Computed values

Crystal & System & Method & Remark & Log10 of the net rate per site in s⁻¹, ignoring competing reactions (150 °C) & Log10 of the net rate per site in s⁻¹, ignoring competing reactions (250 °C) & Log10 of the net rate per site in s⁻¹, ignoring competing reactions (350 °C) & Log10 of the net rate per site in s⁻¹, ignoring competing reactions (450 °C) \\
\hline
amorphous SiO2 with 4.1 OH per 100 Å² of surface & reaction O-H* + Ru(PhEt)(Et-chd) → O-Ru(Et-chd)(PhEt·H)* (Ru(PhEt)(Et-chd) = (1-ethyl-1,4-cyclohexadiene)(ethylbenzene)ruthenium), surface cell area 1.45 nm², p = 10 Pa & transition-state theory on r2SCAN+rVV10 & this method missed its lab check on sticking probabilities; a lower path may exist; an approximate top, which may be no true saddle; one patch of a glass that a learned potential made; the adsorbed and transition states count from slightly different forms of the surface; the product can fall back, so it assumes a further step that takes 1 s; the slab has a lower form; with estimated vibrations & -6.1 & -7.9 & -9.1 & -9.9 \\